Compound; Space group; Functional; Computed energy difference ΔE (absorption onset minus band gap) [eV]; Photon energy hν at the 10 per micron onset of direct absorption [eV]; Absorption coefficient at 589 nm from direct transitions [per μm]; Theoretical maximum power conversion efficiency of a 0.5 μm thick solar cell from direct absorption [%]
KAgZrSeS2; P21/m; r2SCAN shifted to the HSE06 gap; 0.94; 2.62; 1.6; 15.5